Simulation summary

Bi3Se4 (R-3m), Mg dopant on a Bi site (site 1 of 2), 1/12 substitution by r2SCAN+D3(BJ) => substitution energy E_sub -2.5 eV
Heusler Co2FeGe, Zn dopant on a Fe site, 1/8 substitution by DFT (PBEsol) => substitution energy E_sub -0.3 eV
Mo2TiS6 (Cm), Bi dopant on a Mo site (site 2 of 2), 1/6 substitution by DFT-LDA (remark: doubtful: it includes the strain energy of another functional's geometry) => substitution energy E_sub 4.8 eV
LiSrP (P-6m2), Bi substituting for Sr, 1 in 8 by optPBE-vdW (remark: doubtful: it includes the strain energy of another functional's geometry) => substitution energy E_sub 2.5 eV
AgAl5 (P3m1), In substituting for Al (site 6 of 10), 1 in 40 by HSE06 hybrid DFT => substitution energy E_sub 0.7 eV
NiAs-type niobium monosulfide (P63/mmc), N dopant on a S site, 1/18 substitution by r2SCAN+SOC => substitution energy E_sub 0.9 eV
FeRb3O3 (C2/m), F dopant on an O site (5-fold site), 1/12 substitution by mBEEF (remark: doubtful: it includes the strain energy of another functional's geometry) => substitution energy E_sub -1.0 eV
AlN (aluminum nitride) (P42/mnm), Ga dopant on an Al site, 1/32 substitution by DFT (PBEsol) => substitution energy E_sub 1.9 eV
Sn2CuS4 (I41/amd), Zn dopant on a Cu site, 1/4 substitution by DFT (PBEsol) => substitution energy E_sub -0.2 eV
infinite-layer barium cuprate, N dopant on an O site, 1/16 substitution by optB88-vdW (remark: doubtful: it includes the strain energy of another functional's geometry) => substitution energy E_sub 4.2 eV
WP2 (tungsten diphosphide) (Cmc21), Na dopant on a W site, 1/12 substitution by r2SCAN+SOC (remark: doubtful: it includes the strain energy of another functional's geometry) => substitution energy E_sub 2.8 eV
Cu5AuPt2 (I4/mmm), Zn dopant on a Cu site (next to 8 Cu and 4 Pt), 1/20 substitution by r2SCAN meta-GGA => substitution energy E_sub -0.7 eV
Sn2Sr3O7 (Cmcm), H dopant on an O site (site 1 of 4), 1/28 substitution by SevenNet-l3i5 (machine-learned potential) => substitution energy E_sub 3.5 eV
TiCoSi (P-62m), V substituting for Ti, 1 in 9 by r2SCAN meta-GGA => substitution energy E_sub 0.6 eV
SnCu3 (P63/mmc), Co dopant on a Sn site, 1/6 substitution by r2SCAN meta-GGA (remark: doubtful) => substitution energy E_sub 0.9 eV
Y3Sc2In2N7 (R3m), Ti substituting for Y (site 1 of 3), 1 in 9 by MACE-MPA-0 (machine-learned potential) => substitution energy E_sub 0.4 eV